First-principles data

1. Ca₂MoN₃ (P-1): r²SCAN energy of formation -1.10 eV per atom
2. NiHfAs₂ (P4/nmm): r²SCAN energy of formation -0.69 eV per atom
3. NiGaF₆ (R-3): r²SCAN energy of formation -2.38 eV per atom
4. RbK₃Ga₄H₄ (Pm): GGA-PBEsol energy of formation -0.19 eV per atom
5. CaCuPd₃Zn₂ (Fmm2): GGA-PBEsol energy of formation -0.43 eV per atom
6. Ga6PAs5 (C2): r²SCAN energy of formation -0.47 eV per atom
7. CrMo₃Fe₂ (Amm2): GGA-PBEsol energy of formation 0.10 eV per atom
8. Si₈Ge₃C₃Sn₂ (Pm): SCAN+rVV10 (remark: doubtful: it includes the strain energy of another functional's geometry) energy of formation 0.38 eV per atom
9. ordered PbSe₀.₅Te₀.₅ (P4/nmm): GGA-PBEsol energy of formation -0.43 eV per atom
10. Ti₃AgTe₆ (R-3): GAM (remark: doubtful: it includes the strain energy of another functional's geometry) energy of formation -0.15 eV per atom
11. Pd₉GaSn₂ (P4/mmm): SCAN energy of formation -0.48 eV per atom
12. carbon dioxide (C2): r²SCAN energy of formation -0.93 eV per atom